Calculated properties

Pt3TeO8 (P63mc) / r²SCAN / bulk modulus (K): 53.9 GPa
Ba8Au2In intermetallic (C2/m) / r²SCAN / bulk modulus (K): 15.4 GPa
barium zinc germanide Ba2Zn2Ge (C2/m) / r²SCAN / bulk modulus (K): 29.2 GPa
La2Zn3In intermetallic (Fmmm) / r²SCAN / bulk modulus (K): 55.2 GPa